Simulation summary

Within rev-vdW-DF2, solid Pd(C8H8F6NO2)2 (C8H8F6NO2 has SMILES COCCN=C(C=C([O-])C(F)(F)F)C(F)(F)F) (molecular crystal, space group P-1, 2 formula units per primitive cell, an ordered model of a disordered crystal) is found to have an average length of the Pd–O bonds of 1.995 Å, an average length of the Pd–N bonds of 2.052 Å, a shortest non-bonded C...H distance between molecules of 2.73 Å, a shortest non-bonded F...H distance between molecules of 2.46 Å, a nearest H–H distance between neighbouring molecules of 2.22 Å and a shortest non-bonded Pd...C distance between molecules of 3.41 Å.